N on O's site in wurtzite ZnO (space group P63mc) (charge 0, spin 1/2, about Cs symmetry, nucleus: Zn with 1 N at 1.96 Å and 3 O at 1.97 to 1.99 Å, 1.96 Å from the atom with the most spin) was studied in HSE06 (remark: its structure isn't quite that of the measured centre; the isotropic part lacks core polarization), where its smallest-magnitude principal value of the ⁶⁷Zn hyperfine tensor equals -6.43 MHz, its middle ⁶⁷Zn A-tensor principal value (ordered by magnitude) equals -18.4 MHz and its ⁶⁷Zn A-tensor principal value (largest by magnitude) equals -19.3 MHz.
Within HSE06, a Zn-on-In substitution in c-In2O3 (charge 0, spin 1/2, on the In site with 6 O at a mean 2.19 Å, about C2 symmetry, nucleus: Zn with 6 O at 2.10 to 2.20 Å, part of the defect, 2.1 Å from the atom with the most spin) (remark: a lower, rearranged state exists; the isotropic part lacks core polarization) is found to have a smallest-magnitude principal value of the ⁶⁷Zn hyperfine tensor of -40.5 MHz, a middle ⁶⁷Zn A-tensor principal value (ordered by magnitude) of -43.5 MHz and a ⁶⁷Zn A-tensor principal value (largest by magnitude) of -50.3 MHz.